Calculated properties

amorphous InGaZnO4 of low density (4.75 g/cm³), In atom (bonded to 5 O at 2.05 to 2.42 Å), defect-free, quenched sample 7 / DFT (r2SCAN) (remark: such values missed their lab check, which had only other elements; a learned potential made the glass) / ¹¹⁵In quadrupole coupling C_Q (eQV_zz/h): 427 MHz / asymmetry η_Q of the quadrupole coupling tensor: 0.39
oxygen transfer from adsorbed MoOCl₂ to the Si-terminated (10-11) surface of hexagonal MoSi₂ to form adsorbed MoCl₂ / harmonic transition-state theory on r2SCAN+rVV10//rev-vdW-DF2 (remark: the same calculation in rev-vdW-DF2 missed its lab check on barriers; a bond is so stretched that an adsorbate may be little more than its pieces) / log10 of the site-normalized backward rate constant in s⁻¹ at unit coverages, 300 °C: 4.3
hexagonal Ru [P6₃/mmc], free-standing 0.64 nm thick (0001) film, 3 atomic layers, with 7.9 N atoms/nm² adsorbed in an ordered layer on the top face, 300 K, current along [1-100] / DFT (r2SCAN) (remark: not checked against measurements) / ballistic conductance per unit width: 12.2 G₀/nm / area-normalized ballistic conductance: 1.48 ×10¹⁵ S/m² / bulk-normalized ballistic conductance per area: 1.05 / conductivity relative to bulk at the same constant relaxation time: 0.608 / G_bal/G_bal,clean along the same crystal direction: 0.929
gas-phase reaction SiF3(hmds) → SiF3 + hmds, hmds: bis(trimethylsilyl)amido / a collision-limit estimate on r2SCAN-D4//PBE0-D3(BJ) (remark: not checked against measurements) / log10 of the upper-bound first-order rate constant (s⁻¹) in the high-pressure limit at 200 °C: -33.0 / log10 of the upper-bound first-order rate constant (s⁻¹) in the high-pressure limit at 300 °C: -23.6 / log10 of the upper-bound first-order rate constant (s⁻¹) in the high-pressure limit at 400 °C: -17.1
atomic N adsorbed on bare θ-TaN(0001), ending in Ta, coverage 1.12 per nm² / RPBE (remark: the same calculation in r2SCAN+rVV10 missed its lab check; the surface is metastable, as it has a lower form) / ΔE_ads (negative means binding): -7.42 eV / adsorption energy relative to ½ N₂: -2.35 eV
ligand-transfer intermediate in the gas-phase reaction RhF₆ + Al(CH₃)₃ → Rh(CH₃)F₅ + Al(CH₃)₂F, quartet, whose only reacting bonds are the old Rh-F and the new Al-F / r2SCAN-D4//ωB97X-D3(BJ) (remark: not checked against measurements) / ΔH_298 with respect to the isolated reactants: -312.5 kJ mol⁻¹
SiH₃F adspecies on the Si termination of NbSi₂(10-12) / rev-vdW-DF2 (remark: some starts fell apart, so it may be short-lived) / minimum Si(ads)-Si(surf) bond distance: 2.64 Å / nearest surface Nb distance from adsorbate Si: 2.72 Å / nearest surface Nb distance from adsorbate H: 1.90 Å / F–Si bond length in the adsorbate: 1.63 Å / longest Si–H bond in the adsorbed species: 1.68 Å
silanol-terminated SiO₂ (α-cristobalite, (101) face) with 4.9 single ≡Si–OH sites per nm², Hf atom (in C8H21HfN2O2; bonded to O and 2 N, and to 2 O of the surface) of the adsorbed product of the step O-Hf(NEtMe)3* + glycol → O-Hf(NEtMe)2(OCH2CH2OH)* + HNEtMe (earlier: Hf(NEtMe)4 binds at O-H and loses NEtMe as HNEtMe), coverage 0.61 per nm² / HSE06 ΔSCF on r2SCAN+rVV10 geometries (remark: not checked against measurements; the product may have lower forms; less sure for a transition metal in a compound) / Hf 4f7/2 core-level shift (CLS) referenced to Hf coordinated by 4 N in the free Hf(NEtMe)4 molecule: 1.28 eV
gaseous WSF4⁺, doublet, cation of: tetrafluorosulfidotungsten / ωB97X-D3(BJ) / vibrational zero-point energy: 0.308 eV / lowest harmonic wavenumber ν̃_min: 125 cm^-1 / largest harmonic wavenumber: 798 cm^-1
amorphous Ga2O3, Ga atom (neighbours O at 1.80, 1.88, 1.90 and 1.94 Å; nearest metal Ga at 2.84 Å; 2.12 Å from the defect) at an O vacancy (charge +1; the missing O was bonded to 3 Ga; nearest metals Ga at 1.7 Å, Ga at 2.1 Å, Ga at 2.4 Å, Ga at 2.6 Å and Ga at 3.3 Å) / DFT (r2SCAN) (remark: a learned potential made the glass; this form is never the stable one in HSE06) / s-channel spin population in the atom's projector augmented-wave sphere: 0.007 electrons / p contribution to the atom's net spin in its projector augmented-wave (PAW) sphere: 0.014 electrons / d spin density integrated over the atom's PAW sphere: 0.010 electrons
gas-phase dissociative electron attachment e⁻ + Zn(OMe)2 → Zn(OMe) + OCH3⁻ / B2GP-PLYP-D3(BJ)//ωB97X-D3(BJ) (remark: not checked against measurements) / E_th (thermochemical, 0 K): 2.04 eV
electron-impact fragmentation of Mo(OH)₃ gas into the positive ion Mo(OH)₂⁺ and the negative ion OH⁻ / r2SCAN-D4//ωB97X-D3(BJ) (remark: not checked against measurements) / E_th (thermochemical, 0 K): 9.80 eV
(0001)-oriented GaN with OH (θ = 0.75) and H₂O (θ = 0.25) preadsorbed on separate top Ga atoms, plus HCl adsorbed at an areal density of 5.7 × 10¹⁴ cm⁻², 1.05 nm² cell / r2SCAN+rVV10 (remark: a rebuilt layer, which a real surface needn't reach; from a provisional projection; the polar slab has an unscreened field; the starting surface has a lower form) / baseline mean ICOHP per surviving Ga–N back bond, prior to modification, surface Ga that goes on to bond 1 added Cl: -5.61 eV / avg. ICOHP (Ga–N back bonds, intact), after modification, surface Ga bound to 1 added Cl: -5.59 eV
displacement of 2 H₂O from [Zr(OH)₂(H₂O)₆]²⁺(aq) by C₂H₈O₇P₂(aq) to form [Zr(C₂H₆O₇P₂)(H₂O)₆]²⁺(aq), ligand, in any protonation state: 1-hydroxyethane-1,1-diphosphonate / PBE0-D3(BJ)/SMD//B3LYP-D4 with 12 explicit outer waters (remark: not checked against measurements, and ωB97M-V/SMD's mean absolute error on binding constants is 1.8 log units) / log10(K_eq) at T = 25 °C: 8.2
indium gallium oxide (amorphous, 2 In per 1 Ga), O atom (bonded to 2 In and 1 Ga; 3.46 Å from the defect) at interstitial H (charge +1; as a hydroxyl; nearest metals Ga at 2.4 Å, In at 2.4 Å, Ga at 2.6 Å, Ga at 2.6 Å and In at 2.8 Å) / DFT (r2SCAN) (remark: such values missed their lab check; a learned potential made the glass; includes a lasting rearrangement of the glass) / electric quadrupole coupling constant C_Q of the O-17 nucleus: 5.25 MHz / asymmetry η_Q of the quadrupole coupling tensor: 0.67
Si(100)-(2×1), with one H on each dimer atom, reaction Si-H* + hexyne → Si-(hexyne·H)* (hexyne = 3-hexyne), 1.18 nm² cell / ωB97M-V//r2SCAN+rVV10 (remark: r2SCAN+rVV10 missed its lab check on barriers; a higher saddle may lie on the way; an unconfirmed saddle) / barrier height measured from the adsorbed state: 1.88 eV / E_TS − E(separated reactants): 1.43 eV